Crystal	Case	Method	Remark	Energy relative to the polar Pca21 phase [meV per formula unit]
non-polar orthorhombic (Pbcn) Hf0.75Zr0.25O2 with uncompensated vacancies on 1.56% of the O sites	zero stress, one Hf₂₄Zr₈O₆₃ special quasirandom structure (SQS)	PBEsol	not checked against measurements	92.8
Pbcn-phase HfO₂ with La and Ta substituting 3.12% and 3.12% of the cations, respectively	zero stress, one Hf₃₀LaTaO₆₄ special quasirandom structure (SQS)	HSE06 on r2SCAN+rVV10 geometries	not checked against measurements	-12.9
antipolar Pbca polymorph of HfO₂ containing 12.5% yttrium in its cation sublattice and 6.25% fluorine in its anion sublattice	zero stress, one Hf₂₈Y₄O₆₀F₄ special quasirandom structure (SQS)	HSE06 on r2SCAN+rVV10 geometries	not checked against measurements	-11.2
antipolar Pbca-ZrO₂ with 3.12% of the host cations replaced by cobalt and 1.56% of the oxygen sites left vacant to compensate	zero stress, one Zr₃₁CoO₆₃ special quasirandom structure (SQS)	r²SCAN	not checked against measurements	-6.9
t-Hf₀.₅Zr₀.₅O₂:Mg (P42/nmc) with 9.38% Mg on the cation sublattice and 4.69% charge-compensating V_O on the O sublattice	zero stress, one Zr₁₅Hf₁₄Mg₃O₆₁ special quasirandom structure (SQS)	LDA	the same calculation in r2SCAN+rVV10 missed its lab check	-32.5
HfO₂ in the monoclinic P21/c structure, Ca content 3.12% of cation sites, oxygen-vacancy content 1.56% compensating and 1.56% uncompensated, per oxygen site	zero stress, one Hf₃₁CaO₆₂ special quasirandom structure (SQS)	r2SCAN+rVV10	not checked against measurements	-32.0
non-polar orthorhombic (Pbcn) HfO2 with Co on 3.12% of the cation sites and compensating vacancies on 1.56% of the O sites	stress-free, one quasi-random Hf31CoO63 cell	PBEsol	not checked against measurements	75.2
antipolar Pbca-HfO₂ with 12.5% of the host cations replaced by bismuth and 3.12% of the oxygen sites left vacant to compensate	zero stress, one Hf₂₈Bi₄O₆₂ special quasirandom structure (SQS)	r2SCAN+rVV10	not checked against measurements	-0.6